Computed values

Compound	Space group	Case	Theory	Surface energy per unit area [J m⁻²]
NbNi	R-3m, no. 166	(0001) facet	DFT-r2SCAN	2.3